{"formula": "low-density amorphous structure of InGaZnO4 at 5.24 grams per cubic centimetre", "case": "O atom (neighbours Ga at 1.86 Å (which has 3 O), Zn at 1.87 Å (4 O), In at 2.06 Å (6 O); 2.84 Å from the defect) at an O vacancy (charge 0; the missing O was bonded to 1 In, 1 Ga and 1 Zn; nearest metals Ga at 1.4 Å, Zn at 1.8 Å, In at 2.2 Å, Zn at 3.0 Å and In at 3.5 Å), 1 eV broadening, energy scale calibrated to ZnO's measured peak", "xc": "r2SCAN with a full core hole", "remark": "such values missed their lab check; a learned potential made the glass", "O K-edge onset energy (σ = 0.25 Mb) [eV]": 531.95, "centroid energy of the O K-edge absorption spectrum between 528 and 548 eV [eV]": 538.61, "location of the 1st of 3 maxima in the O K-edge absorption cross-section [eV]": 534.1, "energy position of oxygen K-edge XANES peak 2 of 3 [eV]": 537.8, "energy position of peak 3 of 3 in the O K-edge absorption spectrum [eV]": 539.3}